formula, space group, system, functional, remark, result
monoclinic KO3Cl, P21/m, -, PBEsol+D3(BJ), -, hole mass (harmonic mean over directions) 5.953 m_e
Na5LiS6, Amm2, -1.5% biaxial strain in the (001) plane, DFT-LDA, -, hole mass (harmonic mean over directions) 0.929 m_e
HfTi3O8, P2, +3% (001) biaxial strain, r2SCAN meta-GGA, -, "hole mass (harmonic mean over directions) 1.716 m_e; mean in-plane stress, positive in tension 9.503 GPa"
CsZnBr3, P63/mmc, -, DFT (PBE), doubtful, hole mass (harmonic mean over directions) 1.062 m_e
Y4GaN5, R-3m, -, DFT (PBEsol), -, hole mass (harmonic mean over directions) 0.497 m_e
In2GaAlO6, R3, -, WC, doubtful, hole mass (harmonic mean over directions) 2.034 m_e
Li6S2HCl, C2, -, DFT (PBEsol), doubtful, hole mass (harmonic mean over directions) 1.698 m_e
alpha-aluminium oxide, R-3c, -1.2% (0001) biaxial strain, optB88-vdW, -, "hole mass (harmonic mean over directions) 3.402 m_e; energy relative to the unstrained cell 4.221 meV/atom; mean in-plane stress, positive in tension -6.509 GPa"